Computed values

Compound  Space group  Method  Result  expt.
Ca₆CBi₂O  Fm3̄m  r²SCAN  density 4.77 g/cm³; energy above competing phases 22 meV/atom; cohesive energy 3.99 eV/atom  -
Ba6ZrO8  Fm-3m  r²SCAN  density 5.54 g/cm³; energy above competing phases 57 meV/atom; cohesive energy 5.70 eV/atom  -
Nb₂Ni  I4/mcm  r²SCAN  density 8.69 g/cm³; energy above competing phases -18 meV/atom; cohesive energy 6.01 eV/atom; states at Fermi level 1.18 per eV per atom  -
TiSn₃O₅  P4mm  r²SCAN  density 5.93 g/cm³; energy above competing phases 68 meV/atom; cohesive energy 5.16 eV/atom  -
CaVP₄O₁₂  C2/c  r2SCAN+U  density 2.85 g/cm³; energy above competing phases 10 meV/atom  -
Ag₂SiS₃  Cmc2₁  r2SCAN+rVV10  density 4.51 g/cm³; energy above competing phases 16 meV/atom; cohesive energy 3.85 eV/atom  Ag2SiS3 (monoclinic, P21/c): density 4.3988 g/cm³ (calculated from X-ray cell)
Mg₇Cd₃Se₂S₈  P3m1  r²SCAN  density 3.17 g/cm³; energy above competing phases 30 meV/atom; cohesive energy 3.57 eV/atom  -
CaZnBr4  Pnma  r2SCAN+rVV10  density 3.82 g/cm³; energy above competing phases 34 meV/atom; cohesive energy 3.24 eV/atom  -
PdPtS₂  P4₂/m  r²SCAN  density 8.74 g/cm³; energy above competing phases 16 meV/atom; cohesive energy 4.41 eV/atom  -
LiCo₄FeO₈  F4̄3m  r2SCAN+U  density 5.47 g/cm³; energy above competing phases -14 meV/atom  -
LaAl₃Si₃  R3̄  HSEsol  density 3.22 g/cm³; energy above competing phases 102 meV/atom  -
ZnCN₂  Cmc2₁  r²SCAN  density 3.35 g/cm³; energy above competing phases 14 meV/atom; cohesive energy 4.80 eV/atom  -
TiW₁₈O₃₈  C2/m  r²SCAN  density 10.43 g/cm³; energy above competing phases 59 meV/atom; cohesive energy 6.60 eV/atom; states at Fermi level 0.16 per eV per atom  -
RaNiO₃  P6₃/mmc  r2SCAN+U  density 7.90 g/cm³; energy above competing phases -83 meV/atom  -
baddeleyite-type TaON  -  r²SCAN  density 10.95 g/cm³; energy above competing phases -53 meV/atom; cohesive energy 7.37 eV/atom  -
Ti₂Co₂Ir₂BeZn  R3̄m  r²SCAN  density 11.07 g/cm³; energy above competing phases 35 meV/atom; cohesive energy 5.32 eV/atom; states at Fermi level 0.20 per eV per atom  -
Sc₄HfN₅  I4/m  GGA-PBEsol  density 6.38 g/cm³; energy above competing phases -1 meV/atom; states at Fermi level 0.14 per eV per atom  -
PaAu₂Sn  I4/mmm  r²SCAN  density 14.05 g/cm³; energy above competing phases 16 meV/atom; cohesive energy 4.55 eV/atom; states at Fermi level 0.79 per eV per atom  -
In3S4  C2/m  r²SCAN  density 4.92 g/cm³; energy above competing phases 51 meV/atom; cohesive energy 3.40 eV/atom; states at Fermi level 0.17 per eV per atom  -
In₂GaTe₄  R3̄m  optB86b-vdW  density 6.50 g/cm³; energy above competing phases 35 meV/atom; states at Fermi level 0.21 per eV per atom  -
TiTaB₂  Pmc2₁  r²SCAN  density 9.55 g/cm³; energy above competing phases -14 meV/atom; cohesive energy 7.17 eV/atom; states at Fermi level 0.31 per eV per atom  -
chalcopyrite BeCN2  I-42d  r²SCAN  density 3.34 g/cm³; energy above competing phases 130 meV/atom; cohesive energy 5.71 eV/atom  -
TaMo₂Si₆  C222  r²SCAN  density 7.31 g/cm³; energy above competing phases 38 meV/atom; cohesive energy 5.66 eV/atom; states at Fermi level 0.25 per eV per atom  -
Hf2Al4C5  R-3m  r²SCAN  density 6.73 g/cm³; energy above competing phases 19 meV/atom; cohesive energy 6.47 eV/atom; states at Fermi level 0.16 per eV per atom  -